First-principles data

potassium dysprosium yttrium oxide (K3Dy2YO6) in No. 12
functional: r2SCAN shifted to the HSE06 gap
remark: 4f levels left out
threshold energy for direct absorption of 1 per micrometer: 5.78 eV
calculated energy difference ΔE (absorption onset minus band gap): 0.22 eV
threshold energy for direct absorption of 10 per micrometer: 5.92 eV
direct absorption coefficient at 589 nm: 0.00 per μm
ideal PCE at 0.5 μm absorber thickness (direct transitions only): 0.0 %

zirconium telluride (Zr3Te4) in No. 12
functional: r2SCAN+rVV10
second-order elastic constant C44: 45.1 GPa
second-order elastic constant C55: 31.2 GPa
second-order elastic constant C66: 41.9 GPa
second-order elastic constant C15: -14.9 GPa
second-order elastic constant C25: 10.9 GPa
second-order elastic constant C35: 14.6 GPa

rhodium platinum germanide (RhPt2Ge3) in No. 167
functional: r²SCAN
ε1 at 633 nm: -7.6
dielectric loss factor ε″ at 633 nm wavelength: 14

LuNiSn intermetallic in No. 62
functional: r²SCAN
magnitude of the Ni quadrupole coupling constant: 7.65 MHz
max. NQR freq. (Ni): 4.29 MHz
principal component of the electric field gradient at the tin site: 10.8 ×10²¹ V/m²
asymmetry parameter η of the Sn EFG tensor: 0.06